Q: What does HSE06 ΔSCF on r2SCAN+rVV10 geometries give for a C atom (in C4H10Al; bonded to 2 H, C and Al; one of 2 alike) of reacted AlEt3 (split into C4H10Al (on Cu and O) and C2H5O (with O from the slab, with no bond to the surface)) on clean Cu2O(111) (coverage = 0.81/nm2) (remark: its lab check passed, but had no case like this; another termination may be more stable; the surface is metastable, as it has a lower form; other products may be lower)?
A: The C 1s core ionization energy (relative to the vacuum level of the surface with no adsorbate, calibrated using one experimental peak) is 289.16 eV.

Task: estimate the rev-vdW-DF2//r2SCAN+rVV10 result for the reaction O-Ga(NMe2)2* + H2O → O-Ga(NMe2)(OH)* + HNMe2 (co-reactant's ligand exchange; following O-H* + Ga(NMe2)3 → O-Ga(NMe2)2* + HNMe2; the grafted Ga is bonded to one O and one OH of the surface) on hydroxylated rutile SnO2(110), with 4.7 terminal OH and 4.7 bridging OH per nm² (1.29 nm² cell) (remark: r2SCAN+rVV10 missed its lab check on barriers; a barrierless path may exist; sensitive to the slab's thickness; the path ends above the lowest product, and the step's own rise may be far lower; the reference surface relaxed to a lower form; the starting surface has a lower form; the surface rearranged as it relaxed).
Answer: ΔE‡_overall, largest rise from any state to a subsequent one, desorption step included 1.81 eV

Q: What does r2SCAN+rVV10 give for the reaction Sb2(g) → Sb2* (adsorption of a growth species) on clean InP(111)A-2×2 (1.80 nm² cell) (remark: not checked against measurements)?
A: The E_ads (negative for exothermic adsorption) is -2.19 eV.

Q: What does BEEF-vdW on rev-vdW-DF2 geometries give for an ordered monolayer of the phosphonic acid C6H6F9O3P (R-PO(OH)2 → RPO3H* + H*, R = 1H,1H,2H,2H-perfluorohexyl, H* on a surface anion) on clean GaN(10-10) surface (remark: not checked against measurements; a small difference, which magnifies errors; at one density or more, protons moved, so the layer isn't quite the equation's product)?
A: The ΔE per added molecule (2.03 → 2.43 molecules/nm², ΔE < 0 favorable) is -4.6 eV and the ΔE per added molecule (2.43 → 3.04 molecules/nm², ΔE < 0 favorable) is -5.9 eV.

Q: What does r2SCAN+rVV10 give for a surface Si atom (bonded to 3 Ge, and to N of the adsorbate; 0.4 Å below the adsorbate-free surface's top heavy atom) beside intact adsorbed HfCp(NMe2)3 on p(2×2) asymmetric-dimer phase of clean Si0.5Ge0.5(100) (coverage = 0.82/nm2) (remark: one random arrangement of the alloy; partly dissociated, with a bond stretched by over 18%; at best metastable, as a reacted form is lower)?
A: The Si-Ge bond length (min) is 2.39 Å, the longest Si–Ge bond length is 2.50 Å and the distance from surface Si to the bonded N atom of the adsorbate is 1.87 Å.

Q: What does HSE06 on r2SCAN geometries give for an H atom (neighbours Zn at 1.63 Å (which has 3 O), In at 1.89 Å (5 O); nearest O at 2.70 and 2.74 Å) at an O vacancy holding one H (charge -1; as H on metal; the missing O was bonded to 3 In and 1 Zn; nearest metals Zn at 2.1 Å, In at 2.3 Å, In at 2.5 Å, In at 2.5 Å and In at 2.8 Å) in a-InGaZnO4 at a low density of 5.53 g/cm³ (remark: such values missed their lab check, which had only other elements; a learned potential made the glass; it may ionize in a larger cell; metals trap two of the electrons, and in HSE06 such forms are almost never as stable as charge +1)?
A: The C_Q(²H) is 0.078 MHz and the η (EFG) is 0.20.

Q: What does r2SCAN+rVV10//rev-vdW-DF2 give for Ru(EtCp)2 adsorbed on Al-terminated RuAl(100) precovered with 1.9 (EtCp) per nm² (A = 1.61 nm²) (remark: the same calculation in rev-vdW-DF2 missed its lab check on clean surfaces; the layer has a lower arrangement that the search missed)?
A: The adsorption energy E_ads (negative = bound) is -0.94 eV and the weakening of adsorption relative to the clean surface (positive if weaker) is -0.15 eV.

Task: estimate the HSE result for the Al–Ti complex (Al(Si)–Ti(Hf)) in hafnium silicate (HfSiO4) in I4_1/amd, #141 (ground-state configuration in each charge state) (remark: not checked against measurements).
Answer: relaxation volume ΔV_rel of the 0 charge state -1.6 Å^3

Task: estimate the HSE result for nitrogen vacancy near the interface of silicon (111) with Si3N4 (within a-Si3N4, 2.4 Å beyond interface 1, first shell of 3 Si) (remark: one site in one model; one charge is only metastable; the defect moves or rebonds away from this site; this method missed its lab check; includes rebonding).
Answer: ΔQ (+1/-1) 11.1 amu^½ Å

Task: estimate the rev-vdW-DF2 result for the activated complex for oxygen diffusion into the (210) face of TiSi terminated by silicon and titanium (axes b < c < a, the most weakly bound atom of an adsorbed layer of 10.3 O atoms/nm² (10 per cell), with the others left on the surface, between its most stable site up to 2.15 Å deep and that 2.15 to 4.3 Å deep).
Answer: Δz of O from the topmost clean-surface atoms (positive outward) -2.84 Å, distance from the oxygen atom to its nearest silicon neighbor 1.66 Å, distance from the oxygen atom to its nearest titanium neighbor 1.94 Å, r(O···O) to the closest other O in the layer 2.53 Å and partial charge on O from Bader analysis -1.50 e

Q: What does DD-r2SCAN give for Al on Si's site next to interstitial H in alpha-quartz SiO2 in P3221 (in its lowest form at each charge) (remark: the supercell may bias an open shell's anisotropy; not checked against measurements)?
A: The lowest principal value of the force dipole tensor at defect charge q = +1, Fermi level at the top of the valence band (positive when it dilates the crystal) is -1.9 eV, the elastic dipole P_mid (intermediate eigenvalue, positive for outward expansion of the crystal), charge +1, EF = VBM is 3.2 eV and the highest principal component of the elastic dipole tensor, P_max (charge state +1, Fermi level at the valence band maximum, positive for expansion of the host) is 4.6 eV.

Q: What does harmonic transition-state theory on RPBE//rev-vdW-DF2 give for the reaction Co(CO)3(NO)* → Co(CO)2(NO)* + CO* on Al/Co-terminated CoAl(110) precovered with 2.2 CH3CH(CH2)CH3 per nm² (0.91 nm² cell) (remark: an adsorbed state may be short-lived; it may split as it lands; the saddle is mainly another motion than the bond's breaking; may be too fast, as any rise to the separated fragments isn't counted)?
A: The log10 of the forward rate constant in s⁻¹ at 200 °C is 12.9, the log10 of the forward rate constant in s⁻¹ at 300 °C is 12.9 and the log10 of the forward rate constant in s⁻¹ at 400 °C is 12.9.